Computed values

Crystal & Case & Method & Remark & +1/0 trap level above the valence band edge of amorphous In$_{2}$O$_{3}$ [eV] & 0/-2 trap level above the valence band edge of amorphous In$_{2}$O$_{3}$ [eV] \\
\hline
extra O atom at an interstitial site near the amorphous HfO$_{2}$/amorphous In$_{2}$O$_{3}$ interface & in a-HfO$_{2}$ 0.0 Å from interface 1, nearest neighbours 1 Hf + 2 O when q = +2, 2 Hf + 1 In when q = -2 & r²SCAN & one site in one model; the same calculation in HSE06 missed its lab check & 0.23 & 0.99 \\